Crystal, Symmetry, System, Functional, Remark, Result
hexagonal La2O3, P-3m1, "N on O's site next to N on O's site, in its lowest form at each charge", DFT (r2SCAN), the supercell may bias an open shell's anisotropy; not checked against measurements, "minimum principal component of the elastic dipole tensor, charge state +3, Fermi level at the valence band maximum (positive for expansion) 4.0 eV; elastic dipole tensor, middle principal component, q = +3, E_F at VBM, positive if the defect expands the lattice 4.6 eV; maximum principal elastic dipole, charge +3, E_F − E_VBM = 0 (positive for expansion) 16.9 eV"
cubic yttrium sesquioxide, Ia-3, "substitutional N impurity at the O site (N_O), energetically preferred configuration in each charge state", DFT (r2SCAN), not checked against measurements, acceptor ionization energy (-/0) 1.71 eV; linear pressure coefficient of ε(0/-1) − E_VBM 7 meV/GPa; pressure coefficient of the energy separation from the (0/-1) level up to the CBM 20 meV/GPa
rutile SnO2(110) fluorinated to a coverage of 9.3 F atoms/nm², -, "ligand transfer F* + AlCl(CH3)2 → CH3* + AlFCl(CH3), which hands CH3 to a top Sn atom (originally bonded to 5 O and 1 F), cell area 1.29 nm²", HSE06-D3(BJ)//r2SCAN+rVV10, r2SCAN+rVV10 missed its lab check on barriers; a barrierless path may exist; a higher saddle may lie on the way; a lower path may exist; its electronic state is in doubt; much of the barrier may be the way back from a partly reacted state; other bonds change too; sensitive to the slab's thickness; the path was followed in a higher electronic state, activation energy referenced to the starting configuration of the path 1.93 eV
4H-SiC, P63mc, "In on Si's site, 4H polytype, charge -1, on the Si site with 4 C at 1.89 to 1.90 Å, atom: C with 3 Si at 1.83 Å and 1 In at 2.12 Å, 2.1 Å from the defect", DFT (r2SCAN), -, ground-state partial charge on carbon from Bader analysis -2.53 e; Bader charge difference Δq of C (defective minus pristine crystal) 0.20 e
gaseous WOCl4(NHMe2)⁺, -, "doublet, in loosely held pieces, cation of: tetrachloro(dimethylamine)oxotungsten", ωB97X-D3(BJ), -, zero-point vibrational energy 2.732 eV
isolated Ge⁰–La⁰ atom pair, -, "pair potential normalized to the Coulomb repulsion of the bare nuclei, lowest electronic state obtained", scalar-relativistic r2SCAN, not checked against measurements, Coulomb screening function at an internuclear distance of 0.7 Å 0.0224; Coulomb screening function at an internuclear distance of 0.8 Å 0.0154; Coulomb screening function at an internuclear distance of 0.9 Å 0.0107
polar orthorhombic (Pca21) HfO2, -, "(111) film at +1% biaxial strain, uniform polarization reversal through the tetragonal structure", r2SCAN+rVV10, -, transition-state volume per cation 33.34 Å^3; calculated band gap (at the transition state) 5.25 eV
"Cu at the Rh/TaN coincidence phase boundary, (111) plane of Rh against the Ta-terminated (0001) plane of WC-type TaN", -, "1.00 nm² of interface per solute atom, surface cell ratio 16:13, relative rotation 13.9°, residual TaN strain 1.5% / 1.5%", RPBE, "the same calculation in r2SCAN missed its lab check; an idealized interface, with no sites tried inside the TaN; the conductor would break within itself first", "ΔW_sep per solute atom (Rice-Wang), solute on the Rh fracture surface, negative for embrittlement -0.23 eV"